Relaxed structures from a DFT study of MoCl5 adsorbed on bare Si0.5Ge0.5(100), with buckled dimers (p(2×2))

They can include metastable forms and reference structures, such as a clean host or a free molecule. Learned potentials proposed many of the starting structures, and made any amorphous part.

A slab (Cl5Ge28H16MoSi28, net moment 1 μB), relaxed in r2SCAN+rVV10 with the first 32 atoms held:
78
Lattice="11.0667 0 0 0 11.0667 0 0 0 31" pbc="T T F"
H 3.598 0.842 5.015
H 9.121 0.841 5.006
H 4.704 1.916 5.021
H 10.257 1.954 5.036
H 0.807 3.582 5.037
H 6.372 3.599 5.017
H 1.93 4.685 5.029
H 7.483 4.721 5.046
H 9.133 6.326 5.044
H 3.584 6.371 5
H 4.724 7.489 5.036
H 10.237 7.505 5.044
H 0.831 9.102 5.049
H 6.342 9.119 5.042
H 1.928 10.234 5.017
H 7.467 10.225 5.018
Ge 2.767 0 5.959
Ge 8.3 0 5.959
Si 0 2.767 5.959
Ge 5.533 2.767 5.959
Ge 2.767 5.533 5.959
Si 8.3 5.533 5.959
Si 0 8.3 5.959
Si 5.533 8.3 5.959
Si 1.383 1.383 7.343
Ge 6.917 1.383 7.343
Si 4.15 4.15 7.343
Ge 9.683 4.15 7.343
Si 1.383 6.917 7.343
Si 6.917 6.917 7.343
Ge 4.15 9.683 7.343
Ge 9.683 9.683 7.343
Si 2.716 2.81 8.673
Si 0.042 5.517 8.698
Ge 5.551 5.52 8.723
Ge 2.764 8.271 8.74
Si 8.243 8.316 8.691
Si 5.545 11.052 8.719
Ge 0 0.048 8.758
Ge 8.341 2.727 8.794
Ge 4.112 1.397 9.989
Ge 9.653 6.906 9.974
Si 1.412 9.71 10.04
Si 1.348 4.124 10.127
Si 6.959 4.16 10.075
Si 9.716 1.377 10.245
Ge 4.186 6.913 10.213
Ge 6.898 9.682 10.186
Ge 11.025 8.364 11.329
Ge 5.569 2.749 11.386
Si 8.297 5.552 11.393
Si 2.777 11.056 11.366
Si 0.026 2.769 11.586
Ge 2.73 5.488 11.576
Si 5.547 8.286 11.652
Ge 8.343 11.05 11.674
Si 1.44 1.286 12.821
Si 4.089 9.754 12.839
Ge 9.578 4.143 12.936
Si 7.061 6.919 12.897
Ge 1.313 7.005 12.872
Si 9.702 9.508 12.944
Ge 6.913 1.504 12.99
Ge 4.163 4.073 12.977
Si 6.278 4.867 13.681
Si 10.298 6.263 13.712
Si 0.43 10.584 14.027
Si 5.061 0.438 14.068
Ge 3.267 2.127 14.165
Ge 2.242 8.896 14.158
Ge 8.67 7.896 14.51
Ge 7.872 3.226 14.568
Cl 10.974 0.159 15.933
Cl 4.806 7.016 15.97
Cl 5.577 10.869 15.979
Mo 2.79 7.912 16.414
Cl 1.084 6.463 16.64
Cl 2.69 9.62 17.834

A slab (Cl5Ge28H16MoSi28, net moment 1 μB), relaxed in r2SCAN+rVV10 with the first 32 atoms held:
78
Lattice="11.0667 0 0 0 11.0667 0 0 0 31" pbc="T T F"
H 3.598 0.842 5.015
H 9.121 0.841 5.006
H 4.704 1.916 5.021
H 10.257 1.954 5.036
H 0.807 3.582 5.037
H 6.372 3.599 5.017
H 1.93 4.685 5.029
H 7.483 4.721 5.046
H 9.133 6.326 5.044
H 3.584 6.371 5
H 4.724 7.489 5.036
H 10.237 7.505 5.044
H 0.831 9.102 5.049
H 6.342 9.119 5.042
H 1.928 10.234 5.017
H 7.467 10.225 5.018
Ge 2.767 0 5.959
Ge 8.3 0 5.959
Si 0 2.767 5.959
Ge 5.533 2.767 5.959
Ge 2.767 5.533 5.959
Si 8.3 5.533 5.959
Si 0 8.3 5.959
Si 5.533 8.3 5.959
Si 1.383 1.383 7.343
Ge 6.917 1.383 7.343
Si 4.15 4.15 7.343
Ge 9.683 4.15 7.343
Si 1.383 6.917 7.343
Si 6.917 6.917 7.343
Ge 4.15 9.683 7.343
Ge 9.683 9.683 7.343
Si 2.713 2.818 8.676
Si 0.054 5.513 8.697
Ge 5.542 5.522 8.719
Ge 2.758 8.268 8.743
Si 8.255 8.311 8.686
Si 5.536 11.065 8.721
Ge 0.001 0.041 8.761
Ge 8.347 2.721 8.788
Ge 4.103 1.409 10.004
Ge 9.672 6.905 9.97
Si 1.35 4.127 10.143
Si 6.953 4.151 10.052
Si 1.407 9.7 10.053
Si 9.73 1.386 10.246
Ge 4.167 6.899 10.218
Ge 6.899 9.682 10.16
Si 8.321 5.518 11.335
Si 2.738 0.01 11.375
Ge 5.547 2.797 11.414
Ge 11.056 8.331 11.364
Si 0.038 2.761 11.603
Ge 2.738 5.476 11.62
Si 5.541 8.302 11.612
Ge 8.32 11.06 11.647
Si 6.996 6.829 12.785
Si 4.088 9.749 12.831
Si 1.504 1.346 12.866
Ge 9.565 4.165 12.878
Ge 1.311 6.987 12.927
Si 9.751 9.595 12.909
Ge 6.946 1.516 13.022
Ge 4.091 4.007 13.065
Si 4.818 0.727 13.674
Si 6.218 4.816 13.718
Si 0.471 10.639 14.028
Si 10.546 5.984 14.084
Ge 8.802 7.734 14.141
Ge 2.24 8.913 14.138
Ge 3.104 2.235 14.547
Ge 7.914 3.243 14.57
Cl 10.972 0.153 15.945
Cl 0.018 5.395 15.998
Cl 6.894 10.269 15.963
Mo 7.795 8.258 16.392
Cl 6.375 6.513 16.55
Cl 9.541 8.22 17.764

A slab (Cl5Ge28H16MoSi28, net moment 1 μB), relaxed in r2SCAN+rVV10 with the first 32 atoms held:
78
Lattice="11.0667 0 0 0 11.0667 0 0 0 31" pbc="T T F"
H 3.598 0.842 5.015
H 9.121 0.841 5.006
H 4.704 1.916 5.021
H 10.257 1.954 5.036
H 0.807 3.582 5.037
H 6.372 3.599 5.017
H 1.93 4.685 5.029
H 7.483 4.721 5.046
H 9.133 6.326 5.044
H 3.584 6.371 5
H 4.724 7.489 5.036
H 10.237 7.505 5.044
H 0.831 9.102 5.049
H 6.342 9.119 5.042
H 1.928 10.234 5.017
H 7.467 10.225 5.018
Ge 2.767 0 5.959
Ge 8.3 0 5.959
Si 0 2.767 5.959
Ge 5.533 2.767 5.959
Ge 2.767 5.533 5.959
Si 8.3 5.533 5.959
Si 0 8.3 5.959
Si 5.533 8.3 5.959
Si 1.383 1.383 7.343
Ge 6.917 1.383 7.343
Si 4.15 4.15 7.343
Ge 9.683 4.15 7.343
Si 1.383 6.917 7.343
Si 6.917 6.917 7.343
Ge 4.15 9.683 7.343
Ge 9.683 9.683 7.343
Si 2.71 2.81 8.68
Si 0.053 5.513 8.696
Ge 5.544 5.529 8.712
Si 8.252 8.307 8.683
Si 5.532 11.06 8.716
Ge 0.012 0.041 8.771
Ge 8.342 2.73 8.791
Ge 2.754 8.275 8.75
Ge 4.102 1.395 10.003
Ge 9.669 6.904 9.965
Si 1.35 4.129 10.142
Si 6.954 4.176 10.053
Si 1.429 9.716 10.086
Ge 6.886 9.672 10.15
Si 9.731 1.392 10.239
Ge 4.165 6.896 10.211
Ge 11.04 8.335 11.349
Si 2.77 0.018 11.443
Ge 5.533 2.811 11.366
Si 8.331 5.527 11.356
Si 0.046 2.757 11.607
Ge 2.759 5.458 11.621
Si 5.543 8.277 11.621
Ge 8.3 11.064 11.615
Si 6.984 6.823 12.822
Si 1.51 1.361 12.897
Ge 6.89 1.542 12.905
Ge 9.573 4.154 12.887
Ge 1.284 6.964 12.88
Si 9.701 9.592 12.88
Si 4.138 9.751 12.865
Ge 4.085 3.955 13.06
Si 6.219 4.773 13.667
Si 0.393 10.67 13.989
Si 4.928 0.649 14.051
Si 10.521 6.006 14.107
Ge 8.784 7.743 14.125
Ge 2.083 8.886 14.196
Ge 7.885 3.205 14.542
Ge 3.064 2.248 14.635
Cl 5.248 7.728 15.524
Mo 3.977 9.634 15.549
Cl 5.997 0.064 15.91
Cl 10.893 0.15 15.911
Cl 0.014 5.49 16.03
Cl 2.986 9.782 17.575
